compound & case & method & remark & result \\
\hline
amorphous oxide with a metal composition of In:Ga:Zn = 3:1:2 & In atom (bonded to 6 O; 3.84 Å from the defect) at an O vacancy holding one H (charge -1; as H on metal; the missing O was bonded to 2 In and 2 Zn; nearest metals In at 1.3 Å, In at 1.7 Å, In at 2.8 Å, Zn at 3.8 Å and Ga at 3.8 Å) & DFT (r2SCAN) & such values missed their lab check, which had only other elements; a learned potential made the glass; metals trap two of the electrons, and in HSE06 such forms are almost never as stable as charge +1 & quadrupole coupling constant C_Q of ¹¹⁵In -161 MHz; electric-field-gradient (EFG) asymmetry η 0.23 \\
low-density a-InGaZnO4 model with ρ = 5.53 g·cm⁻³ & O atom (bonded to 2 Ga and 1 Zn; 1.92 Å from the defect) at interstitial H (charge +1; as a hydroxyl; nearest metals Ga at 2.4 Å, In at 2.7 Å, Ga at 2.8 Å, Zn at 2.9 Å and Ga at 2.9 Å) & DFT (r2SCAN) & such values missed their lab check; a learned potential made the glass; the sign means little, as η is near 1 & nuclear quadrupole coupling constant C_Q of ¹⁷O -3.89 MHz; electric-field-gradient (EFG) asymmetry η 0.94 \\